Simulation summary

| crystal | case | method | remark | coadsorption energy of the two molecules before reaction (negative = bound) [eV] | energy of reaction between the separated reactants and the separated products [eV] | energy of reaction at the most favorable site found, from isolated reactants to desorbed products [eV] | energy of reaction from the isolated reactants to the adsorbed products, without desorption [eV] |
|---|---|---|---|---|---|---|---|
| aminated m-HfO2(001) with 3.8 bridging NH2 and 3.8 bridging OH per nm² | etch step *Hf + *NH2 + HF(g) + NH3(g) → *Hf-F + NH3(g) + NH3(g) (HF turning NH2 into NH3, with NH3 as the proton's relay), 1.06 nm² surface cell | r2SCAN+rVV10 | not checked against measurements; the surface is metastable, as it has a lower form | -1.47 | -0.30 | -1.10 | -2.00 |